First-principles data

Calculations on Li2WO4·H2O in P2/c with G0W0 from r2SCAN, before the exciton yield a calculated QP gap Eg (G₀W₀, no e–h interaction) of 6.21 eV. Calculations on rhombohedral BaHgO₂ (barium mercury oxide) in R-3m with G0W0 from r2SCAN, before the exciton yield a calculated QP gap Eg (G₀W₀, no e–h interaction) of 4.61 eV. Calculations on PbFCl-type CaHBr with G0W0 from r2SCAN, before the exciton yield a calculated QP gap Eg (G₀W₀, no e–h interaction) of 6.62 eV. Calculations on monoclinic B2 Ca2 O7 Si1 in C2/c with G0W0 from r2SCAN, before the exciton yield a calculated QP gap Eg (G₀W₀, no e–h interaction) of 8.30 eV. Calculations on hexagonal Br2 H1 Lu1 in P6₃/mmc with G0W0 from r2SCAN, before the exciton yield a calculated QP gap Eg (G₀W₀, no e–h interaction) of 5.59 eV. With G0W0 from r2SCAN, before the exciton, we obtain for KLiBeF4 in P63 a calculated QP gap Eg (G₀W₀, no e–h interaction) of 12.17 eV. With G0W0 from r2SCAN, before the exciton, we obtain for monoclinic LaNb₃O₆ (lanthanum niobium oxide) in Cm a calculated QP gap Eg (G₀W₀, no e–h interaction) of 2.05 eV. Calculations on Mg2GeO4 in Fd-3m with G0W0 from r2SCAN, before the exciton yield a calculated QP gap Eg (G₀W₀, no e–h interaction) of 6.52 eV. Calculations on tetragonal Ba2 O8 Si2 Zr1 in P4bm with G0W0 from r2SCAN, before the exciton yield a calculated QP gap Eg (G₀W₀, no e–h interaction) of 7.09 eV. With G0W0 from r2SCAN, before the exciton, we obtain for monoclinic Ca1 Ge1 O5 Sn1 in C2/c a calculated QP gap Eg (G₀W₀, no e–h interaction) of 5.34 eV. Calculations on tetragonal Ca1 N2 Si1 in I-42d with G0W0 from r2SCAN, before the exciton yield a calculated QP gap Eg (G₀W₀, no e–h interaction) of 6.15 eV. With G0W0 from r2SCAN, before the exciton, we obtain for K3Mg2PCl4 in R-3m a calculated QP gap Eg (G₀W₀, no e–h interaction) of 4.22 eV. Calculations on tetragonal Br1 O1 Y1 in P4/nmm with G0W0 from r2SCAN, before the exciton yield a calculated QP gap Eg (G₀W₀, no e–h interaction) of 6.90 eV. Calculations on tetragonal NaLi₂TaTe₄ (sodium lithium tantalum telluride) in P-42m with G0W0 from r2SCAN, before the exciton yield a calculated QP gap Eg (G₀W₀, no e–h interaction) of 3.36 eV. With G0W0 from r2SCAN, before the exciton, we obtain for orthorhombic Cs₂O₂ (cesium oxide) in Immm a calculated QP gap Eg (G₀W₀, no e–h interaction) of 3.93 eV. With G0W0 from r2SCAN, before the exciton, we obtain for scheelite CaWO₄ a calculated QP gap Eg (G₀W₀, no e–h interaction) of 6.57 eV. With G0W0 from r2SCAN, before the exciton, we obtain for monoclinic Li1 O3 P1 in C2/c a calculated QP gap Eg (G₀W₀, no e–h interaction) of 9.94 eV. With G0W0 from r2SCAN, before the exciton, we obtain for hexagonal Br2 H1 Sc1 in P6₃/mmc a calculated QP gap Eg (G₀W₀, no e–h interaction) of 4.34 eV. Calculations on calcite LuBO₃ with G0W0 from r2SCAN, before the exciton yield a calculated QP gap Eg (G₀W₀, no e–h interaction) of 8.01 eV. Calculations on rhombohedral La₂GaAlO₆ (lanthanum gallium aluminum oxide) in R-3 with G0W0 from r2SCAN, before the exciton yield a calculated QP gap Eg (G₀W₀, no e–h interaction) of 6.81 eV. With G0W0 from r2SCAN, before the exciton, we obtain for rhombohedral Br1 O3 Rb1 in R3m a calculated QP gap Eg (G₀W₀, no e–h interaction) of 6.77 eV. Calculations on rhombohedral ordered Cs₀.₅Rb₀.₅H in R-3m with G0W0 from r2SCAN, before the exciton yield a calculated QP gap Eg (G₀W₀, no e–h interaction) of 4.90 eV. With G0W0 from r2SCAN, before the exciton, we obtain for monoclinic B2 Na3 Nb3 O12 in Cc a calculated QP gap Eg (G₀W₀, no e–h interaction) of 5.14 eV. Calculations on rhombohedral Li₂BeH₄ (lithium beryllium hydride) in R-3 with G0W0 from r2SCAN, before the exciton yield a calculated QP gap Eg (G₀W₀, no e–h interaction) of 7.69 eV. Calculations on BaB4O7 in C2 with G0W0 from r2SCAN, before the exciton yield a calculated QP gap Eg (G₀W₀, no e–h interaction) of 9.88 eV. Calculations on calcite-type GaBO3 in R-3c with G0W0 from r2SCAN, before the exciton yield a calculated QP gap Eg (G₀W₀, no e–h interaction) of 7.26 eV. Calculations on tetragonal Cs₂MgH₄ (cesium magnesium hydride) in I4/mmm with G0W0 from r2SCAN, before the exciton yield a calculated QP gap Eg (G₀W₀, no e–h interaction) of 5.18 eV. With G0W0 from r2SCAN, before the exciton, we obtain for monoclinic CsN₃ (cesium nitride) in C2/m a calculated QP gap Eg (G₀W₀, no e–h interaction) of 7.58 eV. With G0W0 from r2SCAN, before the exciton, we obtain for triclinic LiClO₄·H₂O in P1 a calculated QP gap Eg (G₀W₀, no e–h interaction) of 10.09 eV.